Simulation summary

formula; space group; functional; mean interatomic distance between lutetium and its 2 nearest neighbouring atoms [Å]
Co₂Lu₄Mg₃; No. 10; DFT-r2SCAN; 2.679
IrLa₂Lu₄Te₂; No. 38; DFT-PBEsol; 3.035